Calculated properties

ωB97X-D3(BJ) gives the gas-phase conversion of ScBr3 to Sc(CH3O)Br2 via protonolysis by CH3OH with release of HBr a length of the reacting Sc–Br bond in the first reactant of 2.41 Å, a Mayer's bond order for the reacting scandium-bromine bond in the first-listed reactant of 1.12, a first reactant's Hirshfeld charge on scandium of 0.59 e, a d(H–O) of the reacting bond in the second reactant of 0.96 Å and a Mayer bond order (MBO) of the reactive H–O bond in the second reactant of 0.98. ωB97X-D3(BJ) predicts that the gas-phase adduct of ScBr3 with HI preceding protonolysis to ScBr2I and HBr (2S+1 = 1) has a scandium–bromine distance for the bond that the reaction cleaves of 2.42 Å, a Mayer bond order for the scandium–bromine bond that undergoes cleavage in the reaction of 1.08, a hydrogen–iodine distance for the bond that the reaction cleaves of 1.61 Å, a Mayer bond order for the hydrogen–iodine bond that undergoes cleavage in the reaction of 0.96, a Sc-I bond distance (bond that forms during the reaction) of 2.88 Å and a Mayer bond order of the Sc–I bond formed in the reaction of 0.47. ωB97X-D3(BJ) gives the homogeneous gas reaction in which ScBr3 and Al(CH3)3 swap ligands to yield Sc(CH3)Br2 and Al(CH3)2Br a length of the reacting Sc–Br bond in the first reactant of 2.41 Å, a Mayer's bond order for the reacting scandium-bromine bond in the first-listed reactant of 1.12, a first reactant's Hirshfeld charge on scandium of 0.59 e, a d(Al–C) of the reacting bond in the second reactant of 1.96 Å, a Mayer bond order (MBO) of the reactive Al–C bond in the second reactant of 1.05 and a charge on the aluminum centre in the second reactant by Hirshfeld partitioning of 0.59 e. ωB97X-D3(BJ) gives the pre-reaction complex of the gas-phase ligand exchange ScBr3 + SiH2Cl2 → ScBr2Cl + SiH2BrCl (2S+1 = 1) a scandium–bromine distance for the bond that the reaction cleaves of 2.44 Å, a Mayer bond order for the scandium–bromine bond that undergoes cleavage in the reaction of 0.99, a silicon–chlorine distance for the bond that the reaction cleaves of 2.12 Å, a Mayer bond order for the silicon–chlorine bond that undergoes cleavage in the reaction of 0.90, a Sc-Cl bond distance (bond that forms during the reaction) of 2.56 Å and a Mayer bond order of the Sc–Cl bond formed in the reaction of 0.42. ωB97X-D3(BJ) gives the gas-phase metathesis of ScBr3 with SiH3N(CH3)2 to form Sc(N(CH3)2)Br2 and SiH3Br a length of the reacting Sc–Br bond in the first reactant of 2.41 Å, a Mayer's bond order for the reacting scandium-bromine bond in the first-listed reactant of 1.12, a first reactant's Hirshfeld charge on scandium of 0.59 e, a d(Si–N) of the reacting bond in the second reactant of 1.72 Å, a Mayer bond order (MBO) of the reactive Si–N bond in the second reactant of 1.11 and a charge on the silicon centre in the second reactant by Hirshfeld partitioning of 0.34 e. ωB97X-D3(BJ) predicts that the insertion reaction ScBr3 + SiCl2 → Sc(SiBrCl2)Br2 in the gas phase has a length of the reacting Sc–Br bond in the first reactant of 2.41 Å, a Mayer's bond order for the reacting scandium-bromine bond in the first-listed reactant of 1.12 and a first reactant's Hirshfeld charge on scandium of 0.59 e.